When γ-tellurium(IV) oxide (+1.5% shear strain between [010] and [001]) is calculated with N12, the strain energy is 0.460 meV atom⁻¹ and the shear stress is 0.634 GPa.

When Na2TlInBr4 (P2/m) (-3% uniaxial strain along [100]) is calculated with DFT-r2SCAN, the strain energy is 1.425 meV atom⁻¹ and the uniaxial tensile stress (negative in compression) is -0.476 GPa.

When OsSi4P4 (P1) (-3% uniaxial strain along [010]) is calculated with PET-OMat-S+D3(BJ) (machine-learned potential), the strain energy is 9.870 meV atom⁻¹ and the uniaxial tensile stress (negative in compression) is -6.392 GPa.

When SnGe3Si6 (I-4m2) (-2% uniaxial strain along [110]) is calculated with GFN1-xTB (tight binding), the strain energy is 2.163 meV atom⁻¹ and the uniaxial tensile stress (negative in compression) is -1.439 GPa.

We ran PET-OMAD-S+D3(BJ) (machine-learned potential) on Ba2CaO3 (C2/c) (+1.2% shear strain between [001] and [010]) and found that its strain energy is 0.219 meV atom⁻¹ and its shear stress is 0.311 GPa.

When CuZn2GaTe4 (I-42m) (-1.6% biaxial strain in the (100) plane) is calculated with Hartree-Fock, the strain energy is 3.438 meV atom⁻¹ and the mean in-plane stress (negative in compression) is -1.088 GPa.

When Ca3AlO (Pm-3m) (+0.5% uniaxial strain along [110]) is calculated with DFT (LDA) (remark: doubtful: the k-mesh, or the interpolation on it, may be too coarse), the strain energy is 0.147 meV atom⁻¹ and the uniaxial tensile stress (negative in compression) is 0.443 GPa.

We ran SevenNet-0+D3(BJ) (machine-learned potential) on Y2SiMoO8 (I-4) (+2.4% biaxial strain in the (001) plane) and found that its strain energy is 11.27 meV atom⁻¹ and its mean in-plane stress (negative in compression) is 6.172 GPa.

When L10 NiFe (P4/mmm) (+0.5% biaxial strain in the (110) plane) is calculated with SevenNet-l3i5 (machine-learned potential), the strain energy is 0.266 meV atom⁻¹ and the mean in-plane stress (negative in compression) is 0.741 GPa.

When 33R-SiC (R3m) (+1% biaxial strain in the (11-20) plane) is calculated with DFT-r2SCAN, the strain energy is 3.663 meV atom⁻¹ and the mean in-plane stress (negative in compression) is 5.604 GPa.

We ran r2SCAN+rVV10 on LiLa2NbO6 (P2_1/c) (+1.5% shear strain between [001] and [010]) and found that its strain energy is 0.615 meV atom⁻¹ and its shear stress is 1.035 GPa.

When As2SSe2 (R-3m) (-3% biaxial strain in the (0001) plane) is calculated with rVV10, the strain energy is 16.44 meV atom⁻¹ and the mean in-plane stress (negative in compression) is -3.923 GPa.